Computed values

Within detailed balance with unit sticking on optB88-vdW//rev-vdW-DF2, the aluminum amidinate Al(iPr-amd)(CH3)2 on the CoAl (110) surface terminated by aluminum and cobalt (iPr-amd: N,N'-diisopropylacetamidinate) (remark: the same calculation in rev-vdW-DF2 missed its lab check on binding energies) is found to have a log10(kd/s⁻¹) for desorption at 200 °C of 6.9, a log10(kd/s⁻¹) for desorption at 300 °C of 9.5 and a log10(kd/s⁻¹) for desorption at 400 °C of 11.3.
AlCl adsorbed on W(110) was studied in detailed balance with unit sticking on rev-vdW-DF2 (remark: this method missed its lab check on binding energies), where its log10(kd/s⁻¹) for desorption at 200 °C equals -13.7, its log10(kd/s⁻¹) for desorption at 300 °C equals -8.6 and its log10(kd/s⁻¹) for desorption at 400 °C equals -5.0.
CO2 adsorbate on Si-terminated RhSi(011) with the MnP structure (lattice axes b < a < c) was studied in detailed balance with unit sticking on rev-vdW-DF2 (remark: this method missed its lab check on binding energies), where its log10(kd/s⁻¹) for desorption at 200 °C equals 8.4, its log10(kd/s⁻¹) for desorption at 300 °C equals 9.7 and its log10(kd/s⁻¹) for desorption at 400 °C equals 10.6.
Al(CH3)Br2 adsorbed on the Al-terminated Al3Ta(110) surface was studied in detailed balance with unit sticking on optB88-vdW//rev-vdW-DF2 (remark: the same calculation in rev-vdW-DF2 missed its lab check on binding energies), where its log10(kd/s⁻¹) for desorption at 200 °C equals -4.1, its log10(kd/s⁻¹) for desorption at 300 °C equals -0.4 and its log10(kd/s⁻¹) for desorption at 400 °C equals 2.1.
NH3 on the Hf/N-terminated (100) surface of HfN was studied in detailed balance with unit sticking on r2SCAN+rVV10//rev-vdW-DF2 (remark: the same calculation in rev-vdW-DF2 missed its lab check on binding energies; the program warned about an electronic state), where its log10(kd/s⁻¹) for desorption at 200 °C equals 3.4, its log10(kd/s⁻¹) for desorption at 300 °C equals 5.4 and its log10(kd/s⁻¹) for desorption at 400 °C equals 6.7.
CH3CCH on Mo(111) was studied in detailed balance with unit sticking on r2SCAN+rVV10//rev-vdW-DF2 (remark: the same calculation in rev-vdW-DF2 missed its lab check on binding energies), where its log10(kd/s⁻¹) for desorption at 200 °C equals -19.7, its log10(kd/s⁻¹) for desorption at 300 °C equals -13.2 and its log10(kd/s⁻¹) for desorption at 400 °C equals -8.6.
SiBr4 adsorbed on Si/Ti-terminated C54-TiSi2(131) (axes a < b < c) was studied in detailed balance with unit sticking on r2SCAN+rVV10//rev-vdW-DF2 (remark: the same calculation in rev-vdW-DF2 missed its lab check on binding energies; a pose with a barely broken bond is lower; some starts fell apart, so it may be short-lived), where its log10(kd/s⁻¹) for desorption at 200 °C equals 7.4, its log10(kd/s⁻¹) for desorption at 300 °C equals 8.7 and its log10(kd/s⁻¹) for desorption at 400 °C equals 9.7.
Within detailed balance with unit sticking on r2SCAN+rVV10//rev-vdW-DF2, SiH2I2 on Cu(111) (remark: the same calculation in rev-vdW-DF2 missed its lab check on binding energies; an adsorbate has partly split; some starts fell apart, so it may be short-lived) is found to have a log10(kd/s⁻¹) for desorption at 200 °C of -11.1, a log10(kd/s⁻¹) for desorption at 300 °C of -6.4 and a log10(kd/s⁻¹) for desorption at 400 °C of -3.1.
Within detailed balance with unit sticking on rev-vdW-DF2, CH3OH on the Si-terminated PtSi(011) surface (axes b < a < c) (remark: this method missed its lab check on binding energies) is found to have a log10(kd/s⁻¹) for desorption at 200 °C of 8.5, a log10(kd/s⁻¹) for desorption at 300 °C of 9.8 and a log10(kd/s⁻¹) for desorption at 400 °C of 10.7.
Within detailed balance with unit sticking on rev-vdW-DF2, AlHF2 on the Al/Ir-terminated (110) surface of IrAl (remark: this method missed its lab check on binding energies; a bond is so stretched that an adsorbate may be little more than its pieces) is found to have a log10(kd/s⁻¹) for desorption at 200 °C of -14.5, a log10(kd/s⁻¹) for desorption at 300 °C of -9.0 and a log10(kd/s⁻¹) for desorption at 400 °C of -5.2.
Within detailed balance with unit sticking on rev-vdW-DF2, HMe-amd adsorbed on Ni(111) (HMe-amd: N,N'-dimethylacetamidine) (remark: this method missed its lab check on binding energies) is found to have a log10(kd/s⁻¹) for desorption at 200 °C of 3.2, a log10(kd/s⁻¹) for desorption at 300 °C of 6.1 and a log10(kd/s⁻¹) for desorption at 400 °C of 8.1.
adsorbed CH4 on silicon-terminated MoSi2(10-11) (hexagonal polymorph) was studied in detailed balance with unit sticking on r2SCAN+rVV10//rev-vdW-DF2 (remark: the same calculation in rev-vdW-DF2 missed its lab check on binding energies), where its log10(kd/s⁻¹) for desorption at 200 °C equals 11.2, its log10(kd/s⁻¹) for desorption at 300 °C equals 11.3 and its log10(kd/s⁻¹) for desorption at 400 °C equals 11.3.
AlHF2 adsorbed on Al-terminated Al3Ti(110) was studied in detailed balance with unit sticking on rev-vdW-DF2 (remark: this method missed its lab check on binding energies), where its log10(kd/s⁻¹) for desorption at 200 °C equals -2.0, its log10(kd/s⁻¹) for desorption at 300 °C equals 1.3 and its log10(kd/s⁻¹) for desorption at 400 °C equals 3.6.
Br_ad on the Al/Sc-terminated (111) facet of Al3Sc was studied in detailed balance with unit sticking on RPBE//rev-vdW-DF2 (remark: the same calculation in rev-vdW-DF2 missed its lab check on binding energies), where its log10(kd/s⁻¹) for desorption at 200 °C equals -18.0, its log10(kd/s⁻¹) for desorption at 300 °C equals -12.4 and its log10(kd/s⁻¹) for desorption at 400 °C equals -8.6.
BH3 on Co(0001) was studied in detailed balance with unit sticking on optB88-vdW//rev-vdW-DF2 (remark: the same calculation in rev-vdW-DF2 missed its lab check on binding energies), where its log10(kd/s⁻¹) for desorption at 200 °C equals -6.0, its log10(kd/s⁻¹) for desorption at 300 °C equals -2.0 and its log10(kd/s⁻¹) for desorption at 400 °C equals 0.7.
Ta(CH3)3Cl2 adsorbed on the Si-terminated TaSi2(10-12) surface was studied in detailed balance with unit sticking on optB88-vdW//rev-vdW-DF2 (remark: the same calculation in rev-vdW-DF2 missed its lab check on binding energies), where its log10(kd/s⁻¹) for desorption at 200 °C equals 10.9, its log10(kd/s⁻¹) for desorption at 300 °C equals 12.7 and its log10(kd/s⁻¹) for desorption at 400 °C equals 14.0.
Within detailed balance with unit sticking on optB88-vdW//rev-vdW-DF2, (CH3)3CNH2 on Rh(111) (remark: the same calculation in rev-vdW-DF2 missed its lab check on binding energies) is found to have a log10(kd/s⁻¹) for desorption at 200 °C of 1.7, a log10(kd/s⁻¹) for desorption at 300 °C of 4.4 and a log10(kd/s⁻¹) for desorption at 400 °C of 6.2.
Within detailed balance with unit sticking on optB88-vdW//rev-vdW-DF2, SiHI3 adsorbed on Si-terminated NbSi2(10-12) (remark: the same calculation in rev-vdW-DF2 missed its lab check on binding energies; an adsorbate has partly split; some starts fell apart, so it may be short-lived) is found to have a log10(kd/s⁻¹) for desorption at 200 °C of 0.9, a log10(kd/s⁻¹) for desorption at 300 °C of 3.6 and a log10(kd/s⁻¹) for desorption at 400 °C of 5.6.
chd adsorbed on Si-terminated TiSi(210) (axes b < c < a) (chd: 1,3-cyclohexadiene) was studied in detailed balance with unit sticking on rev-vdW-DF2 (remark: this method missed its lab check on binding energies), where its log10(kd/s⁻¹) for desorption at 200 °C equals 5.4, its log10(kd/s⁻¹) for desorption at 300 °C equals 7.6 and its log10(kd/s⁻¹) for desorption at 400 °C equals 9.1.
Within detailed balance with unit sticking on r2SCAN+rVV10//rev-vdW-DF2, SiFI3* on the Ni-terminated δ-Ni2Si(100) surface (axes b < a < c) (remark: the same calculation in rev-vdW-DF2 missed its lab check on binding energies) is found to have a log10(kd/s⁻¹) for desorption at 200 °C of -2.7, a log10(kd/s⁻¹) for desorption at 300 °C of 0.7 and a log10(kd/s⁻¹) for desorption at 400 °C of 3.1.
the adsorbate cyclo[C(CH2CH3)(SiH3)CHCHCHCH] on a NiSi(111) slab with Ni and Si both in the terminating layer was studied in detailed balance with unit sticking on r2SCAN+rVV10//rev-vdW-DF2 (remark: the same calculation in rev-vdW-DF2 missed its lab check on binding energies; some starts fell apart, so it may be short-lived), where its log10(kd/s⁻¹) for desorption at 200 °C equals -2.1, its log10(kd/s⁻¹) for desorption at 300 °C equals 1.7 and its log10(kd/s⁻¹) for desorption at 400 °C equals 4.3.
SiClF3 adsorbed on the Si-terminated Mo3Si(110) surface was studied in detailed balance with unit sticking on optB88-vdW//rev-vdW-DF2 (remark: the same calculation in rev-vdW-DF2 missed its lab check on binding energies), where its log10(kd/s⁻¹) for desorption at 200 °C equals 12.3, its log10(kd/s⁻¹) for desorption at 300 °C equals 12.8 and its log10(kd/s⁻¹) for desorption at 400 °C equals 13.1.
CH3NH2 on Ru(10-15) was studied in detailed balance with unit sticking on r2SCAN+rVV10//rev-vdW-DF2 (remark: the same calculation in rev-vdW-DF2 missed its lab check on binding energies), where its log10(kd/s⁻¹) for desorption at 200 °C equals -1.2, its log10(kd/s⁻¹) for desorption at 300 °C equals 1.8 and its log10(kd/s⁻¹) for desorption at 400 °C equals 3.8.
Within detailed balance with unit sticking on RPBE//rev-vdW-DF2, AlHI2 adsorbed on the Al-terminated RuAl(100) surface (remark: the same calculation in rev-vdW-DF2 missed its lab check on binding energies) is found to have a log10(kd/s⁻¹) for desorption at 200 °C of -2.5, a log10(kd/s⁻¹) for desorption at 300 °C of 1.0 and a log10(kd/s⁻¹) for desorption at 400 °C of 3.4.